First-principles data

LAK on r2SCAN geometries predicts that an In atom (neighbours O at 2.08, 2.13 and 2.15 Å; H at 2.19 Å; nearest metal Zn at 3.00 Å; 1.81 Å from the defect) with the most spin in its sphere at an O vacancy holding one H (charge 0; as H on metal; the missing O was bonded to 1 In, 1 Ga and 1 Zn; nearest metals In at 1.8 Å, Zn at 2.0 Å, Ga at 2.3 Å, In at 3.7 Å and Zn at 4.1 Å) in amorphous InGaZnO4 of low density (4.75 g/cm³) (remark: not checked against measurements; a learned potential made the glass; the isotropic part lacks core polarization; this form is never the stable one in HSE06) has an isotropic hyperfine parameter a for In-115 of 4501 MHz, a ¹¹⁵In hyperfine coupling tensor principal component (smallest in magnitude) of 4420 MHz, a ¹¹⁵In A-tensor principal value (middle by absolute value) of 4435 MHz and a ¹¹⁵In hyperfine coupling tensor principal component (largest in magnitude) of 4648 MHz.
r2SCAN + Boltzmann transport with a constant mean free path predicts that RhGe4 in P3121, no. 152 (after r2SCAN structural relaxation) (remark: this method missed its lab check; so anisotropic that a polycrystal's value can lie far from the mean) has an apparent Hall density at T = 295 K based on the magnitude of the average RH of 0.506 ×10²² cm⁻³ and a Hall mobility per nm of mean free path at 295 K of 3.72 cm²/(V s).
DFT-HSE06 predicts that an Al dopant on a Ge site next to the H interstitial in rutile GeO2 (most stable configuration of each charge state) (remark: not checked against measurements) has a lowest principal value of the force dipole tensor at defect charge q = 0 (positive when it dilates the crystal) of -0.4 eV, a P2 (q = 0), elastic dipole tensor eigenvalue with P1 ≤ P2 ≤ P3 (positive for expansion) of 1.5 eV and a largest eigenvalue of the defect force-dipole tensor at charge 0 (positive when the defect expands the lattice) of 7.4 eV.
rev-vdW-DF2 gives the reaction CH3CCH* + O* → CH3CC* + OH* on the Mo(321) surface (remark: not checked against measurements) a reaction energy with each species adsorbed separately of 0.45 eV.
PBEsol on rescaled r2SCAN geometries gives the V_Al–O complex in RhAl in Pm-3m, no. 221 (O with 4 Al and 1 Rh neighbors, one Rh leaving its site to form the antisite Rh_Al) (remark: not checked against measurements) an Eb of interstitial O to the vacancy (no ZPE, Eb > 0 for attraction) of 0.56 eV and a zero-point-corrected vacancy binding energy E_bind of interstitial O (ZPE from r2SCAN, positive when binding is favorable) of 0.57 eV.
scalar-relativistic r2SCAN predicts that a pair of neutral Ag and Hg atoms in vacuum (lowest-energy state found, ratio of the interatomic potential to the unscreened nuclear repulsion) (remark: not checked against measurements) has a screening function φ(0.9 Å) of 0.00809, a screening function φ(1 Å) of 0.00574, a screening function φ(1.1 Å) of 0.00410, a screening function φ(1.2 Å) of 0.00293, a screening function φ(1.3 Å) of 0.00211 and a screening function φ(1.4 Å) of 0.00150.
r2SCAN+rVV10 gives structurally rearranged NH2- and NH-functionalized amorphous Si3N4 with bromine in place of 1.7 NH2 groups per square nanometer (simulation cell with a 1.16 nm² cross-section parallel to the surface) (remark: one patch of a glass that a learned potential made) a number of broken back bonds per cell of 0.0.
RPBE//rev-vdW-DF2 gives the reaction Ta(CH3O)4* → Ta(CH3O)3* + CH3O* on Al-terminated Al3Ta(110) an Ea from the adsorbed reactant of 0.64 eV.
LDA on r2SCAN+rVV10 geometries gives a self-standing CeO2(100) film of 6 cationic layers derived from the bulk Fm-3m fluorite structure (3 H2O adsorbed on each surface per 29 Å² cell) (remark: not checked against measurements; some molecules are loosely bound and turn easily; sensitive to the arrangement of H) a vacuum-level difference ΔE_vac between the two sides (absolute value) of 0.29 eV.
transition-state theory on HSE06-D3(BJ)//r2SCAN+rVV10 predicts that the reaction [C2F3O2]* + Hf(NMe2)4 → NMe2* + [C2F3O2]Hf(NMe2)3* (Hf(NMe2)4 = tetrakis(dimethylamido)hafnium) at a full inhibitor layer of CF3COOH (bound by CF3COOH + OH* → C2O2F3* + H2O; 4.2 per nm²), less one molecule per cell, on OH-terminated amorphous HfO2 (6.7 OH nm⁻²) (1.19 nm² supercell, gas pressure 10 Pa) (remark: not checked against measurements; from a constrained structure, not a true saddle; in the adsorbed product the ligand only bridges to the surface; one patch of a glass that a learned potential made; the constraint may raise the top; the product can fall back, so it assumes a further step that takes 1 s; with estimated vibrations) has a lg(r_net / s⁻¹) per site, competing pathways excluded, T = 150 °C of -18.0, a lg(r_net / s⁻¹) per site, competing pathways excluded, T = 250 °C of -18.5 and a lg(r_net / s⁻¹) per site, competing pathways excluded, T = 350 °C of -18.9.
optB88-vdW//rev-vdW-DF2 gives EtCpH adsorbed on Co(0001) (EtCpH: 1-ethylcyclopentadiene) (remark: the same calculation in rev-vdW-DF2 missed its lab check) a ΔE_ads (negative for stable adsorption) of -1.65 eV and an E_form using CH4 gas and H2 gas as references of 5.43 eV.
DFT-r2SCAN predicts that NbBe12 in I4/mmm has a lattice parameter a of 7.331 Å and a unit cell dimension c of 4.189 Å. When it is measured, a = 7.376, c = 4.258 Å (ThMn12 type).
r2SCAN+rVV10 predicts that the reaction Ta(NMe2)5 → Ta(NMe2)4* + NMe2* (Ta(NMe2)5 = pentakis(dimethylamido)tantalum) at a full inhibitor layer of aniline (bound by aniline → C6H6N* + ½ H2; 2.0 per nm²) on bare W(110) (1.48 nm² cell) (remark: not checked against measurements) has a TS energy relative to separated reactants of 0.52 eV, a transition-state energy relative to the adsorbed state of 1.66 eV and an increase in TS energy caused by the inhibitor, relative to the uninhibited surface, each at its best site of 3.06 eV.
ωB97M-V//ωB97X-D3(BJ) gives gaseous AsCl2(NCO) (name: dichloro(isocyanato)arsine) a Cl 3p weight in the hole orbital created by vertical ionization of 55 %, an As 4p weight in the hole orbital created by vertical ionization of 23 %, an As 4s weight in the hole orbital created by vertical ionization of 16 % and a root-mean-square orbital radius r_rms of the electron removed by vertical ionization of 2.0 Å.
DFT-HSE06 predicts that CrB-type ZrSi (remark: not checked against measurements) has a G/A (ballistic) across (001) of 0.339 ×10¹⁵ S/m², a G/A (ballistic) across (100) of 0.299 ×10¹⁵ S/m², a G/A (ballistic) across (010) of 0.293 ×10¹⁵ S/m², a G/A (ballistic) across (110) of 0.304 ×10¹⁵ S/m², a G/A (ballistic) across (101) of 0.298 ×10¹⁵ S/m² and a G/A (ballistic) across (011) of 0.341 ×10¹⁵ S/m².
DFT-r2SCAN gives the inversion domain boundary of Holt's type on (10-10) in GaP in P63mc (after sliding sideways from the ideal structure, repeated every 30 Å) (remark: not checked against measurements) a calculated BGN of 0.391 eV, a ΔEv relative to the perfect crystal of 0.264 eV and a conduction-band-edge shift with respect to the defect-free crystal, ΔE_CBM of -0.127 eV.